{"formula": "ordered Ga0.7Al0.3 (1 1 0)", "sg": "C2/m", "case": "7.7 Å film", "xc": "hybrid DFT (HSE06)", "computed band gap [eV]": 0.00}
{"formula": "ordered Cd0.25Hg0.25Zn0.5Te", "sg": "Pmm2", "case": "neutral Zn-on-Cd antisite defect (Zn_{Cd}), 32-atom cell, from the pure elements", "xc": "hybrid DFT (HSE06)", "remark": "doubtful: it includes the strain energy of another functional's geometry", "formation energy [eV]": -0.05}
{"formula": "Co4Pd", "sg": "R-3m", "xc": "MEAM (force field)", "bulk modulus [GPa]": 218}
{"formula": "La2YScO6", "sg": "P-6m2", "xc": "MACE-MPA-0+D3(BJ) (machine-learned potential)", "bulk modulus [GPa]": 107}
{"formula": "SiC2N4", "sg": "Pn-3m", "xc": "DFT (LDA)", "computed widest gap near the Fermi level [eV]": 4.140, "computed gap between filled and empty levels [eV]": 4.140}
{"formula": "ordered Hf0.75Zr0.25S0.5Se1.5", "sg": "Pm", "xc": "PET-MAD-S 1.6+D3(BJ) (machine-learned potential)", "remark": "without LO-TO splitting", "highest zone-center phonon frequency [cm-1]": 305}
{"formula": "SiO2", "sg": "P21/c", "case": "(001) surface, 12.3 Å film", "xc": "DFT (r2SCAN)", "ionization energy [eV]": 8.66, "expt.": "SiO2 (amorphous): ionisation energy = 9.4 eV"}
{"formula": "CoPtNi2", "sg": "I-4m2", "case": "(100) surface, 3.6 Å film", "xc": "hybrid DFT (HSE06)", "net magnetic moment [μB/atom]": 1.17}
{"formula": "ordered AtBr0.5Cl2.5", "sg": "Cm", "xc": "PET-MAD-S 1.6+D3(BJ) (machine-learned potential)", "volume [Å³/atom]": 31.7}
{"formula": "Zr2NbAg", "case": "film, in (110) orientation,, about 7 Å thick", "xc": "DFT (LDA)", "computed band gap [eV]": 0.00}
{"formula": "Ta4VN5", "sg": "P-6m2", "xc": "hybrid DFT (HSE06)", "density of states within about 0.4 eV of the Fermi level [states/eV per atom]": 0.040}
{"formula": "ordered Sn0.25Si0.75", "sg": "P3m1", "case": "As substituting for Sn (As_{Sn}) (site 2 of 2), 1 in 8", "xc": "PET-OMAD-S (machine-learned potential)", "substitution energy [eV]": -0.07}
{"formula": "KYSiSe3S", "sg": "P21", "xc": "DFT (r2SCAN)", "volume [Å³/atom]": 27.3}
{"formula": "ordered Mg0.2Cd0.4Zn0.4S", "sg": "Imm2", "xc": "DFT-PBEsol", "transverse speed of sound in a polycrystal [km/s]": 2.349, "elastic Debye temperature [K]": 280.8}
{"formula": "Ga3NP2", "sg": "Imm2", "case": "(010) surface, 21.9 Å film", "xc": "PBEsol+D3(BJ)", "remark": "doubtful: it includes the strain energy of another functional's geometry", "surface energy [J/m2]": 1.22}
{"formula": "Ti5In2Sb", "sg": "I4/mmm", "case": "neutral Sb monovacancy (V_{Sb}), 32-atom cell", "xc": "DFT (r2SCAN)", "mean outward shift of the defect site's first shell of neighbours [Å]": 0.004, "largest shift of a host atom [Å]": 0.037}